Calculated properties

* an isolated pair of neutral H and O atoms, lowest electronic state found, the interaction energy over the bare nuclei's repulsion: scalar-relativistic r2SCAN (remark: not checked against measurements) screening function Φ(R = 0.25 Å) 0.319, screening function Φ(R = 0.3 Å) 0.250, screening function Φ(R = 0.35 Å) 0.192, screening function Φ(R = 0.4 Å) 0.144, screening function Φ(R = 0.45 Å) 0.104, screening function Φ(R = 0.5 Å) 0.0713
* isolated Si⁰–Sb⁰ atom pair, lowest state found, E$_{int}$/V$_{nn}$, with V$_{nn}$ the nuclear repulsion energy: scalar-relativistic r2SCAN (remark: not checked against measurements) screening function Φ(R = 2.2 Å) -0.000577
* an isolated pair of neutral Y and Sn atoms, lowest electronic state found, the interaction energy over the bare nuclei's repulsion: scalar-relativistic r2SCAN (remark: not checked against measurements) screening function Φ(R = 0.3 Å) 0.122, screening function Φ(R = 0.35 Å) 0.0977, screening function Φ(R = 0.4 Å) 0.0772, screening function Φ(R = 0.45 Å) 0.0616, screening function Φ(R = 0.5 Å) 0.0503, screening function Φ(R = 0.6 Å) 0.0349
* an isolated pair of neutral Na and Pb atoms, lowest electronic state found, the interaction energy over the bare nuclei's repulsion: scalar-relativistic r2SCAN (remark: not checked against measurements) screening function Φ(R = 0.25 Å) 0.166, screening function Φ(R = 0.3 Å) 0.128, screening function Φ(R = 0.35 Å) 0.101, screening function Φ(R = 0.4 Å) 0.0810, screening function Φ(R = 0.45 Å) 0.0654, screening function Φ(R = 0.5 Å) 0.0530
* isolated N⁰–Y⁰ atom pair, lowest state found, E$_{int}$/V$_{nn}$, with V$_{nn}$ the nuclear repulsion energy: scalar-relativistic r2SCAN (remark: not checked against measurements) screening function Φ(R = 1 Å) 0.00963, screening function Φ(R = 1.1 Å) 0.00568, screening function Φ(R = 1.2 Å) 0.00302, screening function Φ(R = 1.3 Å) 0.00120, screening function Φ(R = 1.4 Å) -5.13e-05, screening function Φ(R = 1.5 Å) -0.000912
* isolated H⁰–Sc⁰ atom pair, lowest state found, E$_{int}$/V$_{nn}$, with V$_{nn}$ the nuclear repulsion energy: scalar-relativistic r2SCAN (remark: not checked against measurements) screening function Φ(R = 0.25 Å) 0.300, screening function Φ(R = 0.3 Å) 0.251, screening function Φ(R = 0.35 Å) 0.208, screening function Φ(R = 0.4 Å) 0.171, screening function Φ(R = 0.45 Å) 0.140, screening function Φ(R = 0.5 Å) 0.116
* isolated Rb⁰–Ba⁰ atom pair, lowest state found, E$_{int}$/V$_{nn}$, with V$_{nn}$ the nuclear repulsion energy: scalar-relativistic r2SCAN (remark: not checked against measurements) screening function Φ(R = 0.35 Å) 0.0945, screening function Φ(R = 0.4 Å) 0.0739, screening function Φ(R = 0.45 Å) 0.0593, screening function Φ(R = 0.5 Å) 0.0487, screening function Φ(R = 0.6 Å) 0.0341, screening function Φ(R = 0.7 Å) 0.0236
* isolated C⁰–Al⁰ atom pair, lowest state found, E$_{int}$/V$_{nn}$, with V$_{nn}$ the nuclear repulsion energy: scalar-relativistic r2SCAN (remark: not checked against measurements) screening function Φ(R = 1.3 Å) 0.00486, screening function Φ(R = 1.4 Å) 0.00142, screening function Φ(R = 1.5 Å) -0.000981, screening function Φ(R = 1.6 Å) -0.00300
* isolated F⁰–Ne⁰ atom pair, lowest state found, E$_{int}$/V$_{nn}$, with V$_{nn}$ the nuclear repulsion energy: scalar-relativistic r2SCAN (remark: not checked against measurements) screening function Φ(R = 0.7 Å) 0.0400, screening function Φ(R = 0.8 Å) 0.0279, screening function Φ(R = 0.9 Å) 0.0208, screening function Φ(R = 1 Å) 0.0167, screening function Φ(R = 1.1 Å) 0.0128, screening function Φ(R = 1.2 Å) 0.00871
* an isolated pair of neutral S and Ta atoms, lowest electronic state found, the interaction energy over the bare nuclei's repulsion: scalar-relativistic r2SCAN (remark: not checked against measurements; lacks spin-orbit coupling, which matters here) screening function Φ(R = 0.9 Å) 0.0106, screening function Φ(R = 1 Å) 0.00734, screening function Φ(R = 1.1 Å) 0.00511, screening function Φ(R = 1.2 Å) 0.00352, screening function Φ(R = 1.3 Å) 0.00237, screening function Φ(R = 1.4 Å) 0.00145
* isolated Mo⁰–Ta⁰ atom pair, lowest state found, E$_{int}$/V$_{nn}$, with V$_{nn}$ the nuclear repulsion energy: scalar-relativistic r2SCAN (remark: not checked against measurements) screening function Φ(R = 0.35 Å) 0.0813, screening function Φ(R = 0.4 Å) 0.0637, screening function Φ(R = 0.45 Å) 0.0502, screening function Φ(R = 0.5 Å) 0.0392, screening function Φ(R = 0.6 Å) 0.0247, screening function Φ(R = 0.7 Å) 0.0164
* isolated Ar⁰–Fe⁰ atom pair, lowest state found, E$_{int}$/V$_{nn}$, with V$_{nn}$ the nuclear repulsion energy: scalar-relativistic r2SCAN (remark: not checked against measurements) screening function Φ(R = 3 Å) 2.15e-05
* an isolated pair of neutral As and Y atoms, lowest electronic state found, the interaction energy over the bare nuclei's repulsion: scalar-relativistic r2SCAN (remark: not checked against measurements) screening function Φ(R = 0.3 Å) 0.133, screening function Φ(R = 0.35 Å) 0.105, screening function Φ(R = 0.4 Å) 0.0831, screening function Φ(R = 0.45 Å) 0.0668, screening function Φ(R = 0.5 Å) 0.0550, screening function Φ(R = 0.6 Å) 0.0360
* isolated Ar⁰–Tl⁰ atom pair, lowest state found, E$_{int}$/V$_{nn}$, with V$_{nn}$ the nuclear repulsion energy: scalar-relativistic r2SCAN (remark: not checked against measurements; lacks spin-orbit coupling, which matters here) screening function Φ(R = 1.6 Å) 0.00141, screening function Φ(R = 1.8 Å) 0.000789, screening function Φ(R = 2 Å) 0.000438, screening function Φ(R = 2.2 Å) 0.000239, screening function Φ(R = 2.4 Å) 0.000126, screening function Φ(R = 2.6 Å) 6.22e-05
* isolated Tc⁰–Pb⁰ atom pair, lowest state found, E$_{int}$/V$_{nn}$, with V$_{nn}$ the nuclear repulsion energy: scalar-relativistic r2SCAN (remark: not checked against measurements; r2SCAN's free Tc atom has a configuration that isn't the lowest in CCSD(T); lacks spin-orbit coupling, which matters here) screening function Φ(R = 1.1 Å) 0.00416, screening function Φ(R = 1.2 Å) 0.00300, screening function Φ(R = 1.3 Å) 0.00216, screening function Φ(R = 1.4 Å) 0.00155, screening function Φ(R = 1.5 Å) 0.00111, screening function Φ(R = 1.6 Å) 0.000764
* isolated Mg⁰–Co⁰ atom pair, lowest state found, E$_{int}$/V$_{nn}$, with V$_{nn}$ the nuclear repulsion energy: scalar-relativistic r2SCAN (remark: not checked against measurements) screening function Φ(R = 0.15 Å) 0.352, screening function Φ(R = 0.2 Å) 0.268, screening function Φ(R = 0.25 Å) 0.213, screening function Φ(R = 0.3 Å) 0.170, screening function Φ(R = 0.35 Å) 0.133, screening function Φ(R = 0.4 Å) 0.105
* isolated B⁰–Zn⁰ atom pair, lowest state found, E$_{int}$/V$_{nn}$, with V$_{nn}$ the nuclear repulsion energy: scalar-relativistic r2SCAN (remark: not checked against measurements) screening function Φ(R = 0.35 Å) 0.138, screening function Φ(R = 0.4 Å) 0.114, screening function Φ(R = 0.45 Å) 0.0940, screening function Φ(R = 0.5 Å) 0.0768, screening function Φ(R = 0.6 Å) 0.0500, screening function Φ(R = 0.7 Å) 0.0331
* an isolated pair of neutral Fe and Nb atoms, lowest electronic state found, the interaction energy over the bare nuclei's repulsion: scalar-relativistic r2SCAN (remark: not checked against measurements) screening function Φ(R = 0.6 Å) 0.0376, screening function Φ(R = 0.7 Å) 0.0240, screening function Φ(R = 0.8 Å) 0.0150, screening function Φ(R = 0.9 Å) 0.00955, screening function Φ(R = 1 Å) 0.00610, screening function Φ(R = 1.1 Å) 0.00384
* isolated Sc⁰–Ag⁰ atom pair, lowest state found, E$_{int}$/V$_{nn}$, with V$_{nn}$ the nuclear repulsion energy: scalar-relativistic r2SCAN (remark: not checked against measurements) screening function Φ(R = 0.6 Å) 0.0412, screening function Φ(R = 0.7 Å) 0.0273, screening function Φ(R = 0.8 Å) 0.0182, screening function Φ(R = 0.9 Å) 0.0125, screening function Φ(R = 1 Å) 0.00874, screening function Φ(R = 1.1 Å) 0.00619
* isolated Cs⁰–Tl⁰ atom pair, lowest state found, E$_{int}$/V$_{nn}$, with V$_{nn}$ the nuclear repulsion energy: scalar-relativistic r2SCAN (remark: not checked against measurements) screening function Φ(R = 0.9 Å) 0.00844, screening function Φ(R = 1 Å) 0.00597, screening function Φ(R = 1.1 Å) 0.00425
* isolated C⁰–K⁰ atom pair, lowest state found, E$_{int}$/V$_{nn}$, with V$_{nn}$ the nuclear repulsion energy: scalar-relativistic r2SCAN (remark: not checked against measurements) screening function Φ(R = 0.8 Å) 0.0355, screening function Φ(R = 0.9 Å) 0.0237, screening function Φ(R = 1 Å) 0.0159, screening function Φ(R = 1.1 Å) 0.0109, screening function Φ(R = 1.2 Å) 0.00761, screening function Φ(R = 1.3 Å) 0.00545
* isolated Al⁰–S⁰ atom pair, lowest state found, E$_{int}$/V$_{nn}$, with V$_{nn}$ the nuclear repulsion energy: scalar-relativistic r2SCAN (remark: not checked against measurements) screening function Φ(R = 0.9 Å) 0.0246, screening function Φ(R = 1 Å) 0.0186, screening function Φ(R = 1.1 Å) 0.0138, screening function Φ(R = 1.2 Å) 0.00977, screening function Φ(R = 1.3 Å) 0.00632, screening function Φ(R = 1.4 Å) 0.00352
* isolated Nb⁰–Tc⁰ atom pair, lowest state found, E$_{int}$/V$_{nn}$, with V$_{nn}$ the nuclear repulsion energy: scalar-relativistic r2SCAN (remark: not checked against measurements; r2SCAN's free Tc atom has a configuration that isn't the lowest in CCSD(T)) screening function Φ(R = 1 Å) 0.00695, screening function Φ(R = 1.1 Å) 0.00445, screening function Φ(R = 1.2 Å) 0.00278, screening function Φ(R = 1.3 Å) 0.00164, screening function Φ(R = 1.4 Å) 0.000866, screening function Φ(R = 1.5 Å) 0.000350
* isolated Cr⁰–Mo⁰ atom pair, lowest state found, E$_{int}$/V$_{nn}$, with V$_{nn}$ the nuclear repulsion energy: scalar-relativistic r2SCAN (remark: not checked against measurements) screening function Φ(R = 0.25 Å) 0.178, screening function Φ(R = 0.3 Å) 0.141, screening function Φ(R = 0.35 Å) 0.110, screening function Φ(R = 0.4 Å) 0.0871, screening function Φ(R = 0.45 Å) 0.0704, screening function Φ(R = 0.5 Å) 0.0573
* an isolated pair of neutral Cs and La atoms, lowest electronic state found, the interaction energy over the bare nuclei's repulsion: scalar-relativistic r2SCAN (remark: not checked against measurements) screening function Φ(R = 0.8 Å) 0.0142, screening function Φ(R = 0.9 Å) 0.0103, screening function Φ(R = 1 Å) 0.00765, screening function Φ(R = 1.1 Å) 0.00585
* an isolated pair of neutral O and Cr atoms, lowest electronic state found, the interaction energy over the bare nuclei's repulsion: scalar-relativistic r2SCAN (remark: not checked against measurements) screening function Φ(R = 0.125 Å) 0.430, screening function Φ(R = 0.15 Å) 0.376, screening function Φ(R = 0.2 Å) 0.287, screening function Φ(R = 0.25 Å) 0.222, screening function Φ(R = 0.3 Å) 0.176, screening function Φ(R = 0.35 Å) 0.143
* an isolated pair of neutral I and Re atoms, lowest electronic state found, the interaction energy over the bare nuclei's repulsion: scalar-relativistic r2SCAN (remark: not checked against measurements; lacks spin-orbit coupling, which matters here) screening function Φ(R = 2 Å) 5.84e-05, screening function Φ(R = 2.2 Å) -4.78e-05, screening function Φ(R = 2.4 Å) -9.48e-05
* an isolated pair of neutral Ge and Ba atoms, lowest electronic state found, the interaction energy over the bare nuclei's repulsion: scalar-relativistic r2SCAN (remark: not checked against measurements) screening function Φ(R = 2.2 Å) -2.22e-06, screening function Φ(R = 2.4 Å) -0.000108, screening function Φ(R = 2.6 Å) -0.000179
* isolated Br⁰–Sb⁰ atom pair, lowest state found, E$_{int}$/V$_{nn}$, with V$_{nn}$ the nuclear repulsion energy: scalar-relativistic r2SCAN (remark: not checked against measurements) screening function Φ(R = 0.7 Å) 0.0243, screening function Φ(R = 0.8 Å) 0.0169, screening function Φ(R = 0.9 Å) 0.0117, screening function Φ(R = 1 Å) 0.00824, screening function Φ(R = 1.1 Å) 0.00593, screening function Φ(R = 1.2 Å) 0.00431
* an isolated pair of neutral F and Nb atoms, lowest electronic state found, the interaction energy over the bare nuclei's repulsion: scalar-relativistic r2SCAN (remark: not checked against measurements) screening function Φ(R = 1.1 Å) 0.00534, screening function Φ(R = 1.2 Å) 0.00304, screening function Φ(R = 1.3 Å) 0.00138, screening function Φ(R = 1.4 Å) 0.000187, screening function Φ(R = 1.5 Å) -0.000669, screening function Φ(R = 1.6 Å) -0.00130
* isolated Ba⁰–Tl⁰ atom pair, lowest state found, E$_{int}$/V$_{nn}$, with V$_{nn}$ the nuclear repulsion energy: scalar-relativistic r2SCAN (remark: not checked against measurements) screening function Φ(R = 0.9 Å) 0.00823, screening function Φ(R = 1 Å) 0.00580, screening function Φ(R = 1.1 Å) 0.00412
* an isolated pair of neutral Al and Ni atoms, lowest electronic state found, the interaction energy over the bare nuclei's repulsion: scalar-relativistic r2SCAN (remark: not checked against measurements) screening function Φ(R = 0.2 Å) 0.266, screening function Φ(R = 0.25 Å) 0.212, screening function Φ(R = 0.3 Å) 0.166, screening function Φ(R = 0.35 Å) 0.131, screening function Φ(R = 0.4 Å) 0.104, screening function Φ(R = 0.45 Å) 0.0840